{"compound": "H–Si(100)(2×1) with one Si–H bond per dimer atom", "system": "band of the C-C stretch of CH2 bonded to C and Si (mixed with the rock of CH3 bonded to C; wag of CH2 bonded to C and Si; the higher in wavenumber of 2 such; one mode per cell) at the reacting site after the step Si-H* + Si(nPr)Cl3 → Si-Si(nPr)Cl2* + HCl, 1.2 nm² surface cell", "method": "r2SCAN+rVV10", "remark": "the product may have lower forms", "harmonic frequency ω [cm-1]": 1077}
{"compound": "2H-WSe2", "space_group": "P63/mmc", "system": "N on Se's site, 2H polytype, at the measured lattice, charge -1, C3v symmetry, local vibrational mode: the highest of 3, 2-fold degenerate", "method": "DFT-r2SCAN", "isotopic shift in harmonic frequency on replacing the defect's ¹⁴N with ¹⁵N [cm-1]": -18.7}
{"compound": "regular O atom (as a self-trapping site) near the interface of amorphous Al2O3 on amorphous InGa3Zn2O8", "system": "5.8 Å deep in the a-InGa3Zn2O8 layer measured from interface 1, bonded to 1 Ga and 2 In", "method": "TASK", "remark": "one site in one model; shallow levels aren't counted", "stable charge state across the a-InGa3Zn2O8 band gap [e]": 0.00}
{"compound": "a-HfO2 with OH coverage of 6.7 nm⁻²", "system": "Cl atom (bonded to Ta; accepting an H bond from O; one of 3 alike) of intact adsorbed TaCl5, surface coverage 0.84 nm⁻²", "method": "HSE06 ΔSCF on r2SCAN+rVV10 geometries", "remark": "not checked against measurements; one small patch, and a learned potential made the glass; a bond of the surface opens", "Cl 2p3/2 chemical shift referenced to gas-phase TaCl5, mean of 5 Cl bonded to Ta [eV]": -2.96}
{"compound": "H2O* → OH* + H* on Mo(110) precovered with 3.6 PF3/nm²", "system": "supercell area of 1.12 nm²", "method": "r2SCAN+rVV10//rev-vdW-DF2", "remark": "not checked against measurements", "reaction energy with each species adsorbed separately [eV]": -1.40}
{"compound": "formation of [TaO(C2H3O2)2(OH)2(H2O)]⁻ and H2O from [Ta(C2H3O2)(OH)5]⁻ and C2H4O2 in aqueous media", "system": "ligand, in any protonation state: acetate", "method": "ωB97M-V/C-PCM//B3LYP-D4 with no outer waters", "remark": "not checked against measurements, and ωB97M-V/SMD's mean absolute error on binding constants is 9.3 log units", "logarithm of the equilibrium constant (log_10 K) at 25 °C": 1.3}
{"compound": "orthorhombic C1 N4 Si2", "space_group": "Aea2", "system": "Ta atom occupying a Si lattice site", "method": "DFT-HSE06", "dNN(Ta–N) at q = -2 [Å]": 1.85, "Ta dopant offset from the lattice site at q = -2 [Å]": 0.42}
{"compound": "alpha-Al2O3", "space_group": "R-3c", "system": "complex formed by a Zr atom occupying an Al lattice site and a Si atom occupying an Al lattice site, charge +1, spin 1/2, about C1 symmetry, nucleus: Al with 6 O at 1.84 to 1.98 Å, 3.66 Å from the atom with the most spin", "method": "DD-PBE0 on HSE06 geometries", "remark": "this charge is never the stable one; the isotropic part lacks core polarization", "²⁷Al isotropic hyperfine coupling constant [MHz]": 10.2, "²⁷Al anisotropic hyperfine constant b (A∥ = a + 2b) [MHz]": 0.74}
{"compound": "triclinic Ge4 S1 Se3", "space_group": "P-1", "system": "Sn atom occupying a Se lattice site, chemically ordered alloy, 2i site, 3 Ge neighbors, mean bond length 2.57 Å", "method": "DFT-HSE06", "remark": "a further charge may be stable; a lower state may be missing", "lowest stable charge state q [e]": -2}
{"compound": "4H-SiC", "space_group": "P63mc", "system": "Pd atom occupying a Si lattice site, 4H polytype, charge +1, spin 1/2, on the hexagonal site of Si, about C3v symmetry, nucleus: Si with 4 C at 1.88 to 1.89 Å, 4.63 Å from the atom with the most spin, mean of 3 alike", "method": "DD-PBE0 on HSE06 geometries", "remark": "the isotropic part lacks core polarization", "Si-29 contact hyperfine constant [MHz]": -3.67, "b(²⁹Si) (A∥ = a + 2b) [MHz]": -0.72}
{"compound": "interstitial O near the a-HfO2/a-InGa3Zn2O8 interface", "system": "2.5 Å into the amorphous HfO2 from interface 1, bonded to 2 Hf + 1 O at charge +2, bonded to 3 Hf + 1 Zn at charge -2, Fermi level at the VBM of amorphous InGa3Zn2O8, against O2 molecules", "method": "HISS", "remark": "one site in one model; its depth differs with its charge; not checked against measurements", "formation energy, charge state +2 [eV]": -2.59}
{"compound": "first transition state in the aqueous cleavage of the Si-O bond of SiF3-OTi(OH)3 (a cluster model of a silicate of Ti) by HF with H3O⁺", "system": "3 further explicit waters, etchant at 1 mol/L, its parts already together, associative path; at this point: Si-F forms and 2 H transfers", "method": "ωB97M-V/SMD//B3LYP-D4", "Wiberg bond index of the Si–O bond to the leaving group": 0.79, "IAO charge on the central Si atom [e]": 2.07, "charge of the departing O atom in the intrinsic atomic orbital basis [e]": -0.87, "Wiberg index of the developing Si···F bond": 0.20}
{"compound": "amorphous In-Ga mixed oxide with a molar In-to-Ga ratio of 1:2", "system": "O atom (bonded to 1 In and 2 Ga; 2.83 Å from the defect) at an O vacancy holding one H (charge +1; as H on metal; the missing O was bonded to 1 In and 3 Ga; nearest metals Ga at 1.9 Å, Ga at 1.9 Å, Ga at 2.4 Å, In at 2.7 Å and Ga at 3.2 Å)", "method": "HSE06 on r2SCAN geometries", "remark": "such values missed their lab check; a learned potential made the glass; the sign means little, as η is near 1", "NQCC C_Q for ¹⁷O [MHz]": -5.18}
{"compound": "amorphous Ga-Zn mixed oxide with a molar Ga-to-Zn ratio of 5:1", "system": "O atom (bonded to 2 Ga and 1 Zn; 2.79 Å from the defect) at an O vacancy holding one H (charge -1; as H on metal; the missing O was bonded to 3 Ga; nearest metals Ga at 1.8 Å, Ga at 1.8 Å, Ga at 2.5 Å, Ga at 3.4 Å and Ga at 3.7 Å)", "method": "LAK on r2SCAN geometries", "remark": "such values missed their lab check; a learned potential made the glass; metals trap two of the electrons", "NQCC C_Q for ¹⁷O [MHz]": 5.63}
{"compound": "an extra Ni atom in hydrogenated amorphous silicon carbonitride (SiCN:H) with 39% H", "system": "charge 0, mean over cells' lowest sites", "method": "DFT-r2SCAN", "remark": "the glass is a bond-switching model", "atoms-in-molecules (AIM) charge on Ni [e]": -0.22}
{"compound": "Hf1 O4 Zr1", "space_group": "Pc", "system": "complex formed by an interstitial H atom and a Ta atom occupying a Hf lattice site, total magnetic moment 1 μB for q = -1 and 0 μB for q = -2, metastable configuration at q = -1", "method": "DD-r2SCAN", "remark": "a lower electronic state was found; such values missed their lab check", "vertical photoionisation energy for electron release from charge state -2 [eV]": 2.38}